| Compound | Space group | Functional | Result |
|---|---|---|---|
| Ba6AgAu2 | #58 | DFT (r2SCAN) | Ba 5d partial density of states at the Fermi level per eV per Ba atom 0.70; Ag 4d partial density of states at the Fermi level per eV per Ag atom 0.016; Au 5d partial density of states at the Fermi level per eV per Au atom 0.021 |
| NbWCrMn | F-43m | DFT (r2SCAN) | Nb 4d partial density of states at the Fermi level per eV per Nb atom 0.24; W 5d partial density of states at the Fermi level per eV per W atom 0.15; Cr 3d partial density of states at the Fermi level per eV per Cr atom 0.47; Mn 3d partial density of states at the Fermi level per eV per Mn atom 0.30 |
| Sc3Pd4Al4 | #71 | DFT (r2SCAN) | Sc 3d partial density of states at the Fermi level per eV per Sc atom 1.30; Pd 4d partial density of states at the Fermi level per eV per Pd atom 0.17; Al 3p partial density of states at the Fermi level per eV per Al atom 0.44 |
| Y2UAs3 | #139 | DFT (r2SCAN) | Y 4d partial density of states at the Fermi level per eV per Y atom 0.22; U 6d partial density of states at the Fermi level per eV per U atom 0.20; U 5f partial density of states at the Fermi level per eV per U atom 0.92; As 4s partial density of states at the Fermi level per eV per As atom 0.001; As 4p partial density of states at the Fermi level per eV per As atom 0.055 |